DFT results

We ran r2SCAN+U+rVV10 on monoclinic AgCrI4 (C2/m) and found that its theoretical E_g (insulating spin channel) is 1.81 eV.

When monoclinic Na4V2(PO4)3 (Cc) is calculated with r2SCAN+U, the theoretical E_g (insulating spin channel) is 5.72 eV.

We ran r2SCAN+U on orthorhombic BiCr2GeO8 (Cmmm) and found that its theoretical E_g (insulating spin channel) is 1.34 eV.

When trigonal SmPu2O6 (P-3m1) is calculated with DFT (r2SCAN) (remark: 4f levels left out), the theoretical E_g (insulating spin channel) is 3.09 eV.

We ran DFT (r2SCAN) on rhombohedral Sr3BiO6 (R-3) and found that its theoretical E_g (insulating spin channel) is 2.77 eV.

We ran r2SCAN+rVV10 on monoclinic K2PaPuSe4 (P2/m) and found that its theoretical E_g (insulating spin channel) is 2.83 eV.

We ran DFT (r2SCAN) on trigonal Eu3Co2H12 (P-3m1) and found that its theoretical E_g (insulating spin channel) is 2.62 eV.

We ran DFT (r2SCAN) on rhombohedral Ag6SeF12 (R-3) and found that its theoretical E_g (insulating spin channel) is 2.65 eV.